r2SCAN+D3(BJ) predicts that Hf2Ti2Te5SSe2 in P1 has a density of states within about 0.4 eV of the Fermi energy of 0.324 states/eV per atom and a ΔH_mix relative to HfTiS3Se (Cm) and HfTiTe3Se (Cm) of 19.52 meV per atom.

r2SCAN+SOC predicts that L12-ordered CrPt3(111) (film thickness 4.5 Å) has a workfunction of 5.28 eV.

PET-OMat-S (machine-learned potential) predicts that CaMgS2 in Cmcm has a wavenumber of the lowest-lying optical phonon at the Brillouin zone centre (negative if imaginary) of -33.38 cm^-1.

GGA-PBEsol gives Co6Pd in I4/mmm an elastic constant C13 of 200.7 GPa, an elastic constant C33 of 295.3 GPa, an elastic constant C44 of 153.1 GPa, a highest spin magnetic moment among all atomic sites of 1.742 μB, a ν_H of 0.304 and a longitudinal wave velocity of the polycrystalline aggregate of 6.154 km/s.

GGA-PBEsol gives substitutional Ag on the Fe site (Ag_Fe) (next to 8 Fe) in Fe3Ge in Fm-3m (1 of 24 replaced) a density of states within about 0.4 eV of the Fermi energy of 0.884 states/eV per atom, a spin polarization near the Fermi level of -8.75 %, a total spin magnetic moment of the cell of 39.08 μB and a highest spin magnetic moment among all atomic sites of 2.585 μB.

GGA-PBEsol predicts that WAs2(010) in C2/m (film thickness 6.6 Å) has a density of states within about 0.2 eV of the Fermi energy of 0.562 states/eV per atom.

MACE-MPA-0+D3(BJ) (machine-learned potential) predicts that Cs2MgBrCl3 in Immm has a polycrystalline shear wave velocity of 1.613 km/s and a Debye temperature Θ_D from the average sound velocity of 167.5 K.

HISS gives V8Cr(101) in I4/mmm (film thickness 5.6 Å) a computed energy band gap of 0.00 eV.

r²SCAN predicts that a neutral P interstitial in Al5P4Sb in Cm (30-atom cell) has a maximum atomic displacement in the host lattice of 0.751 angstrom.

r²SCAN gives a film, in (001) orientation, of HfTi2Sb (about 8 Å thick, orientation given in the ordered crystal's axes, with zirconium in place of the outermost titanium) a density of states within about 0.2 eV of the Fermi energy of 0.702 states/eV per atom, a spin polarization near the Fermi level of -4.69 % and a highest spin magnetic moment among all atomic sites of 0.897 μB.

rVV10 predicts that a 2D form of ZnPSeS2 in C2/m (1-layer) has a cleavage energy of 0.32 J/m2.

PET-MAD-S 1.6+D3(BJ) (machine-learned potential) predicts that HfZrMo4O16 in C2/m has a polycrystalline shear modulus in the Voigt-Reuss-Hill approximation of 27.81 GPa, an isotropic Young's modulus in the Voigt–Reuss–Hill (VRH) scheme of 64.22 GPa, a highest phonon frequency at q = 0 for the cell used in the calculation of 979.4 cm^-1, a ΔH_mix relative to ZrMo2O8 (C2/m) and HfMo2O8 (C2/m) of -0.009 meV per atom, a ν_H of 0.155 and a longitudinal wave velocity of the polycrystalline aggregate of 3.805 km/s.

GGA-PBEsol gives SnGe2SiTe8 in P-4 an atomic volume of 33.2 A^3/atom.

GGA-PBEsol predicts that LaAuZn2In in I-4m2 has a computed energy band gap of 0.00 eV.

r²SCAN predicts that Ir3RhCo4 in R3m has a net magnetization of 1.02 μB per atom.

MACE-MPA-0 (machine-learned potential) predicts that TiZrO in P3m1 has a polycrystalline shear modulus in the Voigt-Reuss-Hill approximation of 75.99 GPa, an isotropic Young's modulus in the Voigt–Reuss–Hill (VRH) scheme of 200.6 GPa, an elastic constant C11 of 289.2 GPa, an elastic constant C12 of 116.6 GPa, an elastic constant C13 of 143.4 GPa and an elastic constant C33 of 290.6 GPa.